| compound | symmetry | method | calculated band gap [eV] |
|---|---|---|---|
| tetragonal Al1 La1 Zn1 | P4/nmm | HISS | 0.0 |